First-principles data

r2SCAN meta-GGA predicts that Ni₅Si (space group P6̄2m, hexagonal) (remark: metallic, and in good metals electrons carry most of the heat) has a bulk/shear modulus ratio of 2.96, a longitudinal sound velocity of 6.28 km s⁻¹, a sound velocity vT (shear mode) of 3.03 km s⁻¹, an average sound velocity of 3.41 km s⁻¹, a θ_Debye of 465 K and a minimum lattice contribution to the thermal conductivity of 1.4 W m-1 K-1.
r2SCAN meta-GGA predicts that SrTiV₂O₈ (space group P3̄m1, trigonal) has a bulk/shear modulus ratio of 2.40, a longitudinal sound velocity of 6.11 km s⁻¹, a sound velocity vT (shear mode) of 3.16 km s⁻¹, an average sound velocity of 3.54 km s⁻¹, a θ_Debye of 431 K and a minimum lattice contribution to the thermal conductivity of 1.2 W m-1 K-1.
r2SCAN meta-GGA gives LaYW₂C₃ (space group Cm, monoclinic) (remark: metallic, and in good metals electrons carry most of the heat) a bulk/shear modulus ratio of 1.66, a longitudinal sound velocity of 5.47 km s⁻¹, a sound velocity vT (shear mode) of 3.16 km s⁻¹, an average sound velocity of 3.51 km s⁻¹, a θ_Debye of 417 K and a minimum lattice contribution to the thermal conductivity of 1.0 W m-1 K-1.
r2SCAN meta-GGA predicts that Sr₂TiPd₃As₄ (space group P4̄m2, tetragonal) (remark: metallic, and in good metals electrons carry most of the heat) has a bulk/shear modulus ratio of 2.94, a longitudinal sound velocity of 4.35 km s⁻¹, a sound velocity vT (shear mode) of 2.11 km s⁻¹, an average sound velocity of 2.37 km s⁻¹, a θ_Debye of 259 K and a minimum lattice contribution to the thermal conductivity of 0.64 W m-1 K-1.
r2SCAN meta-GGA predicts that AuGeP (space group C2, monoclinic) has a bulk/shear modulus ratio of 1.90, a longitudinal sound velocity of 4.30 km s⁻¹, a sound velocity vT (shear mode) of 2.39 km s⁻¹, an average sound velocity of 2.66 km s⁻¹, a θ_Debye of 292 K and a minimum lattice contribution to the thermal conductivity of 0.69 W m-1 K-1.
r2SCAN meta-GGA predicts that Ta6W3Ru (space group P21/m) (remark: metallic, and in good metals electrons carry most of the heat) has a bulk/shear modulus ratio of 2.85, a longitudinal sound velocity of 4.62 km s⁻¹, a sound velocity vT (shear mode) of 2.26 km s⁻¹, an average sound velocity of 2.54 km s⁻¹, a θ_Debye of 295 K and a minimum lattice contribution to the thermal conductivity of 0.78 W m-1 K-1.
r2SCAN meta-GGA predicts that Y₂Sc₄Sn₃O₂ (space group I4/mmm, tetragonal) (remark: metallic, and in good metals electrons carry most of the heat) has a bulk/shear modulus ratio of 1.59, a longitudinal sound velocity of 5.50 km s⁻¹, a sound velocity vT (shear mode) of 3.22 km s⁻¹, an average sound velocity of 3.57 km s⁻¹, a θ_Debye of 384 K and a minimum lattice contribution to the thermal conductivity of 0.87 W m-1 K-1.
r2SCAN meta-GGA gives Na4B2O5 (space group C2/c) a bulk/shear modulus ratio of 2.04, a longitudinal sound velocity of 6.06 km s⁻¹, a sound velocity vT (shear mode) of 3.30 km s⁻¹, an average sound velocity of 3.68 km s⁻¹, a θ_Debye of 490 K and a minimum lattice contribution to the thermal conductivity of 1.4 W m-1 K-1.